With PET-OMAD-S (machine-learned potential), we obtain for orthorhombic GaAl2N3 (space group Imm2) a volume of 11 Å3/atom.